| crystal | symmetry | theory | remark | calculated bandgap [eV] |
|---|---|---|---|---|
| CuF6Nb | Fm-3m, #225 | r²SCAN | - | 0.70 |
| glaserite-type HoK3O8V2 | - | r²SCAN | 4f levels left out | 3.80 |
| CoCs2Se2 | Ibam, #72 | r²SCAN+rVV10 | - | 1.51 |
| Ba5Al3F19 | I4/m | r²SCAN | - | 7.94 |
| ordered Sr0.5Ca0.5As | P-62m, #189 | r²SCAN+rVV10 | - | 0.34 |
| O9Pb3Ti2Zr | Pmm2, #25 | r²SCAN | - | 2.46 |
| Ge2O7Sr3 | I4/mmm, #139 | r²SCAN | - | 2.32 |
| Hg3ZnS4 | P-43m | r²SCAN+rVV10 | - | 0.40 |